Computed values

polar orthorhombic (Pca21) HfO2 with Te on 12.5% of the cation sites, stress-free, one quasi-random Hf28Te4O64 cell, single domain, axis 1 the long one and 3 along the polarization as counted from fluorite by GGA-PBEsol (remark: not checked against measurements) => elastic tensor component C11 354 GPa, elastic tensor component C22 353 GPa, elastic tensor component C33 355 GPa, elastic tensor component C23 124 GPa, elastic tensor component C13 115 GPa, elastic tensor component C12 150 GPa
polar orthorhombic ZrO2 doped with 3.12% Ca (cation-site basis) with both compensating (1.56%) and uncompensated (3.12%) vacancies on the O sites, fully relaxed, one Zr31CaO61 special quasirandom structure (SQS), single-domain, x_1 along the long axis and x_3 along P, with P referenced to fluorite by LDA (remark: not checked against measurements) => elastic tensor component C11 369 GPa, elastic tensor component C22 363 GPa, elastic tensor component C33 344 GPa, elastic tensor component C23 128 GPa, elastic tensor component C13 133 GPa, elastic tensor component C12 160 GPa